{"formula": "Si(001)-2×1 with H background coverage around the reaction site and one P atom just beneath that site", "case": "reaction SiHCl3(g) → SiHCl2* + Cl* (dissociative adsorption) at the two atoms of one dimer (bare Si and bare Si), 2.36 nm² surface cell", "xc": "transition-state theory on r2SCAN+rVV10", "remark": "this method missed its lab check on barriers", "log10(rate/s⁻¹) per free site from the gas at 1 Torr, 400 °C": 1.0, "log10(rate/s⁻¹) per free site from the gas at 1 Torr, 600 °C": 1.0, "log10(rate/s⁻¹) per free site from the gas at 1 Torr, 800 °C": 1.0, "log10(rate/s⁻¹) per free site from the gas at 1 Torr, 1000 °C": 1.1, "log k (base 10, s⁻¹) referenced to the adsorbed state, T = 400 °C": 9.5, "log k (base 10, s⁻¹) referenced to the adsorbed state, T = 600 °C": 9.9}
{"formula": "adatom-reconstructed clean Si(111)-2×2", "case": "reaction Si2H6(g) → Si2H5* + H* (dissociative adsorption; Si2H5 goes to the Si rest atom and H to the Si adatom) at an adatom and the nearest rest atom (bare Si and bare Si), 1.54 nm² surface cell", "xc": "transition-state theory on rev-vdW-DF2//r2SCAN+rVV10", "remark": "r2SCAN+rVV10 missed its lab check on barriers; a lower path may exist", "log10(rate/s⁻¹) per free site from the gas at 1 Torr, 400 °C": 0.0, "log10(rate/s⁻¹) per free site from the gas at 1 Torr, 600 °C": 0.5, "log10(rate/s⁻¹) per free site from the gas at 1 Torr, 800 °C": 0.9, "log10(rate/s⁻¹) per free site from the gas at 1 Torr, 1000 °C": 1.2, "log k (base 10, s⁻¹) referenced to the adsorbed state, T = 400 °C": 7.7, "log k (base 10, s⁻¹) referenced to the adsorbed state, T = 600 °C": 8.7}
{"formula": "amorphous SiO2 with 4.1 OH per nm²", "case": "reaction O-SiH2I* + H2O → O-SiH2(OH)* + HI (co-reactant's ligand exchange; following O-H* + SiH2I2 → O-SiH2I* + HI; the grafted Si is bonded to one O of the surface), 1.45 nm² cell", "xc": "transition-state theory on HSE06-D3(BJ)//r2SCAN+rVV10", "remark": "r2SCAN+rVV10 missed its lab check on barriers; one patch of a glass that a learned potential made", "log10(rate/s⁻¹) per free site from the gas at 1 Torr, 100 °C": -2.6, "log10(rate/s⁻¹) per free site from the gas at 1 Torr, 200 °C": -1.9, "log10(rate/s⁻¹) per free site from the gas at 1 Torr, 300 °C": -1.4, "log10(rate/s⁻¹) per free site from the gas at 1 Torr, 400 °C": -1.1, "log k (base 10, s⁻¹) referenced to the adsorbed state, T = 100 °C": 2.2, "log k (base 10, s⁻¹) referenced to the adsorbed state, T = 200 °C": 4.1}
{"formula": "4H-SiC(0001) with bilayer-height steps and H termination away from the reaction site", "case": "reaction SiCl3CH3(g) → SiCl2CH3* + Cl* (dissociative adsorption) at two neighbouring atoms of a step's edge (bare C and bare C), 2.62 nm² surface cell", "xc": "transition-state theory on RPBE//r2SCAN+rVV10", "remark": "r2SCAN+rVV10 missed its lab check on barriers; a spin crossing wasn't calculated; the saddle may be that of another motion", "log10(rate/s⁻¹) per free site from the gas at 1 Torr, 1100 °C": -7.3, "log10(rate/s⁻¹) per free site from the gas at 1 Torr, 1350 °C": -6.1, "log10(rate/s⁻¹) per free site from the gas at 1 Torr, 1600 °C": -5.1}